Compound, Symmetry, Case, Theory, Remark, Result
cyclo-C(CH)CHCHCHCH adsorbed on Rh(100), -, -, r²SCAN+rVV10//rev-vdW-DF2, the same calculation in rev-vdW-DF2 missed its lab check, "formation energy (reference species: CH4(g), H2(g)) 5.13 eV"
amorphous SiO2 terminated with free OH groups at 1.4 per nm², -, "etch step (*O)SiF3 + HCl(g) → *OH + SiClF3(g) (HCl breaking the last Si-O back bond; once the site has reacted with 2 HF), initial d(Si-F) = 1.56, 1.57, 1.58 Å and d(Si-O) = 1.59 Å at the reacting Si, 1.59 Å bond broken, cell area 1.45 nm²", RPBE//r²SCAN+rVV10, "r2SCAN+rVV10 missed its lab check on barriers; one patch of a glass that a learned potential made; one site of one small amorphous model; the surface is metastable, as it has a lower form", "forward barrier from the adsorbed state 1.61 eV; saddle-point energy relative to the separated-reactant asymptote 1.65 eV; Ea,rev (from adsorbed products) 1.24 eV; maximum energy increase from any state to any later state along the reaction path, counting desorption 1.65 eV"
aqueous cleavage of the Si-N bond of Si(SiH3)3-NHSiH3 (a cluster model of silicon-rich nitride) by water, -, "3 additional explicit water molecules, pure water, associative mechanism", r²SCAN-D4/SMD//B3LYP-D4, this method missed its lab check; ωB97M-V's Si-N barriers are far below those from measured etch rates, "overall free-energy barrier ΔG‡ (25 °C, largest climb from the reactants or any earlier minimum) 90.9 kJ mol⁻¹; log10 of the Eyring rate constant per bond (s⁻¹) in pure water at 25 °C -3.1"
clean α-MoO3(010) surface with an adsorbed Co_2 cluster, -, "best structure from the search, no reaction with the substrate", DFT-PBEsol, the same calculation in r2SCAN+rVV10 missed its lab check; may include a change of the surface itself; an atom lies within the surface; a cluster changed between flat and heaped in this method; the flat form isn't level, excess energy per atom relative to the bulk metal 1.14 eV; Eb/n relative to isolated gas-phase atoms (positive = bound) 4.68 eV
"fluorinated monoclinic HfO2(-111), with 18.3 F per nm²", -, "band of the Hf-F stretch of F bonded to three Hf (mixed with the skeletal bend at Hf bonded to four F and three O; skeletal bend at Hf bonded to five F and three O; 3 modes per cell), 1.3 nm² supercell", rev-vdW-DF2, -, bond length averaged over the stretching bonds 2.225 Å
the reaction HCOOH* → HCO* + OH* on Ru(0001) precovered with 2.0 CH2CHCHCH2 per nm², -, 1.02 nm² cell, harmonic transition-state theory on r²SCAN+rVV10//rev-vdW-DF2, the same calculation in rev-vdW-DF2 missed its lab check on clean surfaces' barriers, log₁₀ of the forward rate constant kf (s⁻¹) at 200 °C 9.5; log₁₀ of the forward rate constant kf (s⁻¹) at 300 °C 10.0; log₁₀ of the forward rate constant kf (s⁻¹) at 400 °C 10.4
4H-CSi, P6_3mc, "P-O pair (P(Si)–O(i)), 4H polytype, charge -1, Cs symmetry, atom: the defect's P, with 1 O and 4 C as neighbours", DFT-r2SCAN, -, largest wavenumber from the one-atom partial Hessian (rest of the lattice frozen) 509 1/cm; single-atom vibrational frequency along the axis of intermediate stiffness with all other atoms frozen 501 1/cm; Einstein wavenumber along the softest principal axis (all other atoms fixed) 460 1/cm
amorphous gallium-zinc oxide (1:1 Ga:Zn), -, "Zn atom (neighbours O at 1.93, 1.95, 1.95 and 2.06 Å; nearest metal Ga at 2.88 Å; 2.94 Å from the defect) at interstitial H (charge +1; as a hydroxyl; nearest metals Ga at 2.4 Å, Zn at 2.6 Å, Zn at 2.9 Å, Ga at 3.2 Å and Zn at 3.2 Å)", r²SCAN ΔSCF, "not checked against measurements; a learned potential made the glass; includes a lasting rearrangement of the glass; without the cell's charged background, about 0.2 eV higher per unit of positive charge", Zn 2p XPS binding energy shift vs. the mean over Zn atoms in the defect-free film 0.19 eV
AlN, -, "Pt on the Al site (Pt(Al)), charge +1, spin 1, about C3v symmetry, nucleus: Pt with 4 N at 2.03 to 2.05 Å, part of the defect and with the most spin", PBEsol on HSE06 geometries, "transition-metal guests' couplings missed their lab check; the orbital term is left out, and may be large", anisotropic ¹⁹⁵Pt hyperfine coupling constant b (A∥ = a + 2b) -215 MHz
"CHOH* on C6H6-precovered Mo(321), 1.2 C6H6 nm⁻²", -, 1.67 nm² surface supercell, RPBE//rev-vdW-DF2, the same calculation in rev-vdW-DF2 missed its lab check on clean surfaces; the clean surface's cell may differ in width, change in adsorption energy relative to the clean surface (positive = weaker binding) -0.11 eV
O4SiZr, I4_1/amd, "La on the Zr site (La(Zr)), charge 0, spin 1/2, about C1 symmetry, nucleus: O with 1 Si at 1.64 Å and 2 Zr at 2.14 to 2.28 Å, 2.72 Å from the atom with the most spin", DFT-HSE06, the defect's images may have set the spin's place, local p-channel spin population (PAW-sphere projection) 0.010 electrons
inward hopping of N atoms at the IrAl(110) surface with Al/Ir termination, -, "weakest-bound N_ads of 3 per cell (5.9 atoms nm⁻²), starting in the first 2.15 Å below the surface and ending 2.15–4.3 Å below it, both at minimum-energy sites, coadsorbates staying on the surface", BEEF-vdW on rescaled rev-vdW-DF2 geometries, "not checked against measurements; the layer reconstructs the surface, and other reconstructions may be lower", overall electronic energy barrier (w/o ZPVE) 2.24 eV
gaseous WOCl4(SMe2), -, name: tetrachloro(dimethyl sulfide)oxotungsten, G0W0@ωB97X-D3(BJ)//ωB97X-D3(BJ), not checked against measurements, "electron binding energy of occupied level 19, numbered downward from the highest with degenerate levels taken together 20.5 eV; electron binding energy of occupied level 20, numbered downward from the highest with degenerate levels taken together 23.6 eV; electron binding energy of occupied level 21, numbered downward from the highest with degenerate levels taken together 24.7 eV; electron binding energy of occupied level 22, numbered downward from the highest with degenerate levels taken together 25.3 eV; electron binding energy of occupied level 23, numbered downward from the highest with degenerate levels taken together 25.9 eV; electron binding energy of occupied level 24, numbered downward from the highest with degenerate levels taken together 29.2 eV"
gas-phase ligand exchange Rh(EtCp)(chd) + AlH3 → RhH(chd) + AlH2(EtCp), -, "chd: 1,3-cyclohexadiene", transition-state theory with Eckart tunneling on PBE0-D3(BJ)//ωB97X-D3(BJ), "not checked against measurements; in ωB97M-V at 300 °C it's limited by the products' separation, so only an upper bound", base-10 logarithm of the limiting high-pressure rate constant k∞ in cm³ molecule⁻¹ s⁻¹ at 100 °C -27.4; base-10 logarithm of the limiting high-pressure rate constant k∞ in cm³ molecule⁻¹ s⁻¹ at 200 °C -22.9; base-10 logarithm of the limiting high-pressure rate constant k∞ in cm³ molecule⁻¹ s⁻¹ at 300 °C -20.0; base-10 logarithm of the limiting high-pressure rate constant k∞ in cm³ molecule⁻¹ s⁻¹ at 400 °C -17.9
isolated Pd adatom on clean m-ZrO2(-111), -, -, transition-state theory on r²SCAN+rVV10, this method missed its lab check on barriers, k_hop per path along the easiest direction (T = 25 °C) 4300 s⁻¹; k_hop per path along the easiest direction (T = 100 °C) 270000 s⁻¹; k_hop per path along the easiest direction (T = 250 °C) 2.9e+07 s⁻¹; k_hop per path along the easiest direction (T = 400 °C) 4e+08 s⁻¹
adsorbed ZrBr4 reacting with adsorbed H to give adsorbed ZrBr3 plus adsorbed HBr on the ZrSi2(021) surface (axes c < a < b) terminated by Si, -, -, rev-vdW-DF2, "this method missed its lab check; the path's real top is probably higher; only an estimate, as no saddle converged", activation energy relative to the separately adsorbed reactants 2.12 eV